Compound, Symmetry, Case, Method, Remark, Result
silicon, Fd-3m, "Si-site Sb at the (111) ESF, charge state 0, with its electron or hole retained, as under heavy doping", r2SCAN (VASP), not checked against measurements, "segregation energy at the site closest to the fault plane (negative = bound) 0.003 eV; ΔE_seg (most favorable site near the fault, negative = segregation favored) -0.038 eV"
Br in place of one Ir atom 0.6 Å below the Si-terminated IrSi(011) surface, -, "axes b < a < c, Br relaxes off the site", BEEF-vdW on rescaled rev-vdW-DF2 geometries, "the same calculation in rev-vdW-DF2 missed its lab check on pure metals; metastable, as the impurity lies lower away from the site; reference state: a whole plane shifted sideways, so it may depend on the slab's size; reference state: metastable, as a structure with a displaced host atom lies lower", energy of the impurity at this site relative to the same kind of site 3.5 Å deep (negative means more stable here) -4.03 eV
copper, Fm-3m, vanadium replacing copper at the intrinsic stacking fault on the (111) plane, PBEsol on r2SCAN geometries, not checked against measurements, "segregation energy at the site closest to the fault plane (negative = bound) 0.027 eV; ΔE_seg (most favorable site near the fault, negative = segregation favored) -0.011 eV"
ruthenium, Fm-3m, Pt substituting for Ru at the (111) coherent twin boundary, PBEsol on r2SCAN geometries, not checked against measurements; the reference site may not be converged, "segregation energy at the site closest to the fault plane (negative = bound) 0.283 eV; ΔE_seg (most favorable site near the fault, negative = segregation favored) -0.031 eV"
gallium nitride, P63mc, "substitutional Zr solute on the Ga site at the (0001) deformation fault (I2), charge state +1", r2SCAN, not checked against measurements, "dopant segregation energy at the site closest to the fault plane, taken from the side of the polar fault with the lower dopant energy, negative values meaning segregation is favored 0.235 eV; dopant segregation energy at the most favorable site near the fault, taken from the side of the polar fault with the lower dopant energy, negative values meaning segregation is favored 0.009 eV"
molybdenum, Im-3m, Nb replacing Mo at the peak of the γ-surface path for a 1/2[11-1] displacement on (112), r2SCAN, not checked against measurements, segregation energy at the site closest to the fault plane (negative = bound) 0.005 eV
silicon carbide, P63mc, "one Zr atom in place of Si at a (4,4) stacking fault (quadruple Shockley type) on the (0001) plane, 4H, Zhdanov sequence towards the Si face, q = 0", PBEsol on rescaled r2SCAN geometries (VASP), not checked against measurements, "ΔE_seg = E(site nearest fault plane) − E(bulk cubic site) 0.220 eV; E_seg at the lowest-energy site near the fault (referenced to the cubic site in the bulk, negative means bound) 0.011 eV"
AlAs, F-43m, "Ca on Al's site at the antiphase boundary on (110), after sliding sideways from the ideal structure, charge -1", PBEsol on r2SCAN geometries, not checked against measurements; the reference site may not be converged, "segregation energy at the site closest to the fault plane (negative = bound) -0.178 eV; ΔE_seg (most favorable site near the fault, negative = segregation favored) -0.265 eV"
Sn_Co defect 0.9 Å beneath the Co/Si-terminated (100) surface of CoSi, -, Sn displaced from the lattice site after relaxation, rev-vdW-DF2, this method missed its lab check on pure metals, energy of the impurity at this site relative to the same kind of site 4.3 Å deep (negative means more stable here) -4.35 eV
Al3Sc, Pm-3m, "Sc on Al's site at the superlattice intrinsic stacking fault on (111), with a shift of 1/3[-1-12]", RPBE on r2SCAN geometries, not checked against measurements, "segregation energy at the site closest to the fault plane (negative = bound) -0.092 eV; ΔE_seg (most favorable site near the fault, negative = segregation favored) -0.148 eV"
gallium antimonide, F-43m, "Al_Ga at the ISF on the (111) plane, charge state 0", HSE06 on r2SCAN geometries, not checked against measurements, segregation energy at the site closest to the fault plane (negative = bound) -0.011 eV
aluminum nitride, F-43m, "Cd_Al at the ISF on the (111) plane, charge state -1", HSE06 on r2SCAN geometries (VASP), not checked against measurements; uncertain by about 0.02 eV from the potential step across the fault, "dopant segregation energy at the site closest to the fault plane, taken from the side of the polar fault with the lower dopant energy, negative values meaning segregation is favored 0.465 eV; dopant segregation energy at the most favorable site near the fault, taken from the side of the polar fault with the lower dopant energy, negative values meaning segregation is favored -0.036 eV"
W, Im-3m, Se on W's site at the top of the slip by 1/2[1-11] on (110), RPBE on r2SCAN geometries, not checked against measurements, segregation energy at the site closest to the fault plane (negative = bound) -1.124 eV
Al substituting for one Rh atom in the first layer of the Rh(110) surface, -, -, RPBE on rescaled rev-vdW-DF2 geometries, "the same calculation in rev-vdW-DF2 missed its lab check on pure metals; reference state: run without spin, though it may be magnetic", energy of the impurity at this site relative to the same kind of site 5.2 Å deep (negative means more stable here) -0.22 eV
zinc oxide, P63mc, "substitutional Cd solute on the Zn site at the (0001) deformation fault (I2), charge state 0", r2SCAN, not checked against measurements, segregation energy at the site closest to the fault plane (negative = bound) -0.022 eV; Δγ per 1% of sites (dilute random solution estimate) 0.6 mJ/m²
Ag in place of one Si atom 0.6 Å below the Ni-terminated δ-Ni2Si(100) surface, -, axes b < a < c, BEEF-vdW on rescaled rev-vdW-DF2 geometries, the same calculation in rev-vdW-DF2 missed its lab check on pure metals, energy of the impurity at this site relative to the same kind of site 3.5 Å deep (negative means more stable here) -0.55 eV